With r2SCAN, we obtain for Al (aluminium) (space group P4$_1$32) an absorption cross section per unit volume of a small sphere in water from 400 to 700 nm of 1.9 μm²/μm³ and an absorption cross section per unit volume of a small sphere in water from 700 to 1350 nm of 0.49 μm²/μm³.
Calculations on C$_8$H$_8$N$_2$O$_3$ (space group P$\bar{1}$) with r2SCAN+rVV10 yield a m$_h$* along a of 1.2 m₀ and an effective mass of holes at 10° to the ac-plane normal of 31 m₀.
Calculations on Na$_3$Pr$_2$HoSe$_6$ (sodium praseodymium holmium selenide) (space group C2/m) with HSE06 (remark: 4f levels left out) yield a computed E$_g$^dir of 2.92 eV.
With r2SCAN+rVV10, we obtain for C$_6$H$_4$Cl$_2$N$_2$NiS (space group Pmma) a N quadrupolar coupling magnitude of 2.43 MHz, a highest nuclear quadrupole resonance frequency of nitrogen of 2.30 MHz, a zz component of the S electric-field-gradient tensor in its principal axis system of 20.7 ×10²¹ V/m², an EFG asymmetry parameter η at the S site of 0.23, a S quadrupolar coupling magnitude of 34.8 MHz and a highest nuclear quadrupole resonance frequency of sulfur of 17.5 MHz.
With r2SCAN+U+rVV10, we obtain for Tl$_2$MoCl$_6$ (thallium molybdenum chloride) (space group I4/mmm) a hydrostatic pressure coefficient of the energy gap of -86.5 meV/GPa, a computed derivative of the band gap with respect to ln V of 2.10 eV, a computed dE_g^dir/d ln V of 1.05 eV, a d ln μ/d ln V of the magnetic moment μ of 0.05 and a B of 24.3 GPa.
Calculations on Ba2PtCuZn6 (space group R-3m) with r2SCAN yield an Im ε$_{inter}$ at ħω = 0.5 eV of 66, an Im ε$_{inter}$ at ħω = 0.75 eV of 63, an Im ε$_{inter}$ at ħω = 1 eV of 32, an Im ε$_{inter}$ at ħω = 1.25 eV of 34, an Im ε$_{inter}$ at ħω = 1.5 eV of 25 and an Im ε$_{inter}$ at ħω = 2 eV of 14.
With HSE06, we obtain for C19H16ClRh (space group C2) a computed E$_g$ of 3.06 eV.
Calculations on Y$_2$Pt$_3$Al$_4$Si (yttrium platinum aluminum silicide) (space group P$\bar{4}$m2) with r2SCAN yield an Im ε$_{inter}$ at ħω = 3 eV of 10 and an Im ε$_{inter}$ at ħω = 5 eV of 8.5.